First-principles data

compound	symmetry	case	method	remark	result
HfZrO4	Pc	Al on Hf's site next to W on Hf's site, polar orthorhombic phase, Hf and Zr in alternate (001) planes, charge -2, spin 3/2, about C1 symmetry, nucleus: Zr with 7 O at 2.04 to 2.24 Å, 3.39 Å from the atom with the most spin	r2SCAN on HSE06 geometries	-	N↑ − N↓ in the atom's Voronoi cell 0.012 electrons
polar Pca2₁ orthorhombic Hf0.5Zr0.5O2	-	(101) film with εxx = εyy = -1% in the film plane, one Hf16Zr16O64 SQS supercell, all polar units switched together via the tetragonal phase	PBEsol	not checked against measurements	energy barrier for polarization reversal 63.2 meV per formula unit; Psp (half the switching charge along c) 56.7 μC cm⁻²
isolated MgO(100) slab of 7 cation planes built from the B1 (Fm-3m) phase	-	3×3 cell, bare, 1 Ba_Mg per 79 Å² cell, dopants in the second cation layer	LDA on r2SCAN+rVV10 geometries	not checked against measurements	solution energy (taking up rock-salt BaO and giving off rock-salt MgO) 4.465 eV per Ba; vacuum-level offset of the doped film minus that of the undoped film (dopant-side face relative to the opposite face) -0.16 eV
bare Rh(111) surface	-	ordered monolayer of the phosphonic acid C8H19O3P (R-PO(OH)2 → RPO3* + H2, R = octyl), areal density 4.6 nm⁻², 2-molecule supercell	optB88-vdW on rev-vdW-DF2 geometries	this kind of calculation missed its lab check; such changes were mostly too negative; noisy by about 0.05 eV	work function change upon coating -1.10 eV
amorphous SiO2 with 4.1 OH per nm²	-	band of the O-H stretch of hydrogen-bonded OH bonded to Si (the higher in wavenumber of 2 such; one mode per cell) at the reacting site after the step (O)2Hf(NEtMe)2* + H2O → (O)2Hf(NEtMe)(OH)* + HNEtMe (earlier: Hf(NEtMe)4 binds at O-H and loses NEtMe as HNEtMe, then the grafted group loses NEtMe as HNEtMe to another O-H), 1.5 nm² cell	r2SCAN+rVV10	such values missed their lab check in r2SCAN+rVV10; one small patch, and a learned potential made the glass; the product may have lower forms	harmonic vibrational frequency 3505 1/cm; harmonic frequency with H replaced by D 2561 1/cm
near-interface O vacancy with N incorporated in an amorphous Al2O3/bixbyite In2O3(001) stack	-	site in bixbyite In2O3, depth 7.3 Å, origin at interface 1	HSE06	one site in one model; a metastable level; the defect moves or rebonds away from this site; includes a wider rearrangement of the stack; an unsure charge correction; this method missed its lab check	position of the +4/+3 defect level above the bixbyite In2O3 valence band maximum 1.83 eV
a-HfO2 (6.7 F/nm²)	-	Si atom (bonded to H and 3 C) of intact adsorbed SiHMe3, surface coverage 0.84 nm⁻²	PBEsol ΔSCF on r2SCAN+rVV10 geometries	its lab check passed, but had no case like this; one small patch, and a learned potential made the glass; the surface is metastable, as it has a lower form	Si 2p3/2 binding energy (referenced to the vacuum level of the adsorbate-free surface, calibrated to one measured line) 106.29 eV
bare C54-TiSi2(001)	-	surface Ti atom (bonded to 8 Si, and to Cl of the adsorbate; 0.1 Å above the adsorbate-free surface's top heavy atom; one of 3 alike) beside reacted InCl3 (split into In (on Si) and 3 × Cl (on Ti)), coverage 0.64 per nm²	RPBE ΔSCF on r2SCAN+rVV10 geometries	its lab check passed, but had no case like this; the thin slab distorts; the surface is metastable, as it has a lower form; its calibration, in a metal, may not carry over; other products may be lower	Ti 2p3/2 BE (vs. EF, one-point calibration to experiment) 454.20 eV
HfB2	P6/mmm	Ir migration by the vacancy mechanism, on Hf's site, paired with a vacancy of Hf	PBEsol on r2SCAN geometries	not checked against measurements; may not be converged with the cell's size	solute–vacancy binding energy (positive = attractive) 0.68 eV
InGaZnO4	P2/m	hydrogen interstitial paired with a substitutional nitrogen impurity at the oxygen site, cations ordered, O site, first shell of 2 Ga + 2 Zn with mean distance 2.03 Å, m_tot = 1 μB at q = +1 and 0 μB at q = 0, metastable (not lowest-energy) state at q = +1	HISS	one charge is never the lowest (negative U); the pair isn't bound at some charges	mass-weighted atomic displacement between the relaxed +1 and 0 charge states 4.18 amu^½ Å; peak atomic displacement for the +1/0 charge-state pair 0.42 Å
methyl alcohol adsorbed on an uncovered gold (111) surface	-	adsorbed as the whole molecule, 0.86 per square nanometre	r2SCAN+rVV10	the real surface's reconstruction is left out	shortest bond from adsorbate O to surface Au 2.57 Å; largest change in C–O bond distance upon adsorption 0.011 Å; largest change in O–H bond distance upon adsorption 0.005 Å; largest change in C–H bond distance upon adsorption -0.003 Å
monolayer SnS2 on a polar monolayer of α-In2Se3-type In2Te3	-	2×2 on √3×√3 cells, rotated by 30°, the polar layer strained to fit, the polar layer's dipole away from SnS2, which lies on its sixfold side	HSE06 on r2SCAN+rVV10 geometries	not checked against measurements	valence band maximum relative to the vacuum above (at 0.40 of the way from Γ to K in the supercell's folded zone) -5.766 eV; projected weight of the highest-energy valence band state on layer 1 from the bottom 100 %; projected weight of the highest-energy valence band state on layer 2 from the bottom 0.00 %; conduction-band minimum (CBM) at Γ in the folded zone, measured from the upper vacuum level -4.981 eV; layer 1 character of the conduction-band minimum (bottom layer = 1) 1 %; layer 2 character of the conduction-band minimum (bottom layer = 1) 99 %